DFT results

Formula & Symmetry & Case & Method & Remark & Result \\
\hline
Ag$_{12}$AlSn$_{3}$ & P4/mmm & - & optB86b-vdW & doubtful & DOS near E$_{F}$ (about ±0.4 eV) 0.282 states/eV per atom \\
Hf$_{4}$IrZn$_{3}$ & Pmmm & neutral vacancy on the Hf sublattice (next to 6 Hf, 2 Ir and 6 Zn), 32-atom supercell & MS-B86bl & - & DOS near E$_{F}$ (about ±0.4 eV) 0.524 states/eV per atom \\
Ta$_{2}$WAlC$_{2}$ & P3m1 & - & DFT (r2SCAN) & - & DOS near E$_{F}$ (about ±0.4 eV) 0.393 states/eV per atom \\
Ba2ScRuO6 & Fm-3m & Rb substituting for Ba, 1 in 6 & DFT (PBEsol) & not the ground state & DOS near E$_{F}$ (about ±0.4 eV) 0.356 states/eV per atom; spin polarization near E$_{F}$ 39.54 %; total magnetization of the cell 7.097 μ_B; largest local magnetic moment (spin contribution) 1.336 μ_B \\
Y$_{3}$Ni$_{6}$Al$_{2}$ & Im$\bar{3}$m & substitutional Sn on the Al site, 1 in every 8 substituted & r²SCAN+SOC & - & DOS near E$_{F}$ (about ±0.4 eV) 0.628 states/eV per atom \\
MgAu$_{2}$Sn & P4/mmm & neutral B interstitial, 32-atom supercell & r²SCAN+rVV10+SOC & - & DOS near E$_{F}$ (about ±0.4 eV) 0.308 states/eV per atom \\
Hf$_{2}$Ge & I4/mcm & - & MS-B86bl & - & DOS near E$_{F}$ (about ±0.4 eV) 0.430 states/eV per atom \\
La$_{3}$Ir$_{2}$ & R$\bar{3}$ & substitutional Sr on the La site (10-fold site), Sr doping level: 11.1% & AM05 & - & DOS near E$_{F}$ (about ±0.4 eV) 0.679 states/eV per atom \\
YAu$_{3}$ & Pmmn & - & DFT (r2SCAN) & - & DOS near E$_{F}$ (about ±0.4 eV) 0.341 states/eV per atom; Hill-averaged shear modulus G$_{H}$ 28.32 GPa; isotropic Young's modulus in the Voigt–Reuss–Hill (VRH) scheme 78.32 GPa; ν (Hill average) 0.383; v$_{L}$ (polycrystal) 3.235 km/s; polycrystalline shear wave velocity 1.411 km/s \\
Zr$_{2}$IrCo & P4/mmm & substitutional Nb on the Zr site, 1 in every 16 substituted & DFT (PBEsol) & not the ground state & DOS near E$_{F}$ (about ±0.4 eV) 0.929 states/eV per atom; spin polarization near E$_{F}$ -1.57 %; total magnetization of the cell 10.22 μ_B; largest local magnetic moment (spin contribution) 1.205 μ_B \\
D88 Zr$_{5}$Si$_{3}$ & - & - & OFR2 & - & DOS near E$_{F}$ (about ±0.4 eV) 0.497 states/eV per atom \\
Ag2GaSnSe4 & I-4 & Mn substituting for Ag (site 1 of 2), 1 in 10 & hybrid DFT (HSE06) & - & DOS near E$_{F}$ (about ±0.4 eV) 0.167 states/eV per atom; spin polarization near E$_{F}$ 48.86 %; total magnetization of the cell 3 μ_B; largest local magnetic moment (spin contribution) 4.498 μ_B \\
NbWCr$_{2}$ & P4/mmm & - & DFT (r2SCAN) & - & DOS near E$_{F}$ (about ±0.4 eV) 0.617 states/eV per atom \\
Tl$_{2}$Fe$_{3}$S$_{4}$ & C2/m & neutral vacancy on the Fe sublattice (site 1 of 2), 36-atom supercell & r²SCAN+rVV10 & - & DOS near E$_{F}$ (about ±0.4 eV) 0.442 states/eV per atom; spin polarization near E$_{F}$ 9.47 %; total magnetization of the cell 39.99 μ_B; largest local magnetic moment (spin contribution) 3.334 μ_B \\
Zr$_{3}$TaC$_{2}$N$_{2}$ & R$\bar{3}$m & neutral vacancy on the C sublattice, 32-atom supercell & DFT (r2SCAN) & - & DOS near E$_{F}$ (about ±0.4 eV) 0.292 states/eV per atom \\
TiMoS$_{3}$Se & R3m & - & GFN1-xTB (tight binding) & doubtful: it relaxed to a cell whose proportions differ from the given one's by over 8% & DOS near E$_{F}$ (about ±0.4 eV) 0.603 states/eV per atom \\